crystal; symmetry; case; theory; remark; result
a-In-Ga-Zn-O (In:Ga:Zn = 1:4:1) containing an H_i defect; -; 174-atom sample no. 2; HSE06 (relaxed in HSE06) + transition-state theory with r2SCAN prefactors; "a learned potential made the glass; the activation energy is too high, to judge by measurements"; "log10 of the defect's diffusivity in cm²/s (at 100 °C, Fermi level at the conduction band minimum, with trapping at charge -1) -19.8; log10 of the defect's diffusivity in cm²/s (at 200 °C, Fermi level at the conduction band minimum, with trapping at charge -1) -16.0; log10 of the defect's diffusivity in cm²/s (at 300 °C, Fermi level at the conduction band minimum, with trapping at charge -1) -13.5; log10 of the defect's diffusivity in cm²/s (at 400 °C, Fermi level at the conduction band minimum, with trapping at charge -1) -11.8"
diamond cubic Si; Fd-3m; interstitial Ge, net spin 0 μB at charge 0 and 1 μB at charge -1; HSE; "one charge would lose its carrier to a band; such values missed their lab check"; emission width at 0 K (hole capture at charge -1) 0.08 eV
excess Mg atom in non-crystalline Zr2Al2O7; -; charge +2, mean over cells; r²SCAN; "not checked against measurements; a learned potential made the glass"; barrier to migrate 10 Å from its lowest site 2.63 eV
polar orthorhombic (Pca21) Hf0.5Zr0.5O2 with Ti on 6.25% of the cation sites; -; (111) film at 0% biaxial strain, one quasi-random Hf15Zr15Ti2O64 cell, uniform polarization reversal with oxygen crossing the cation planes, through Pbcm; LDA; not checked against measurements; "switching barrier 137.9 meV per formula unit; energy of the reversed state relative to the start, with the dopants left in place 0.1 meV per formula unit; spontaneous polarization (half the charge switched along c) 67.0 μC/cm²"
monoclinic HfO2; P21/c; Mo on Hf's site, in its lowest form at each charge; HSE; not checked against measurements; relaxation volume (charge 0) -3.1 Å³
P(OMe)3 adsorbed on bare Cu(111); -; coverage 1.14 per nm², intact; r2SCAN+rVV10; -; "deformation energy of the surface 0.05 eV; deformation energy of the adsorbate 0.09 eV; interaction energy of the deformed adsorbate and surface -1.89 eV; nonlocal dispersion term of the adsorption energy -0.58 eV"
β-phase Ga2O3 (C2/m) at a doping level of 1.6×10²¹ cm⁻³ (H substituting for 2.78% of the O atoms); -; periodic array of neutral dopants, site beside 3 Ga (1 of them tetrahedral), at the undoped r2SCAN lattice, site symmetry m, no spin-orbit coupling; r²SCAN; "the same calculation in HSE06 missed its lab check; another form is close in energy, and other methods may prefer it"; "optical effective mass of the electrons 0.625 m_e; unscreened plasma energy 1.87 eV"
NbF3(ads) → NbF2(ads) + F(ads) on Si-terminated NbSi2(10-12); -; -; RPBE//rev-vdW-DF2; "the surface itself rearranges; no saddle, as the path falls straight to the products"; energy of the proposed path's top above the adsorbed reactant 0.01 eV